First-principles data

monoclinic CoRu<sub>3</sub>Ni<sub>4</sub>Si<sub>4</sub> [#6] by DFT-PBEsol -> incompressibility 252 GPa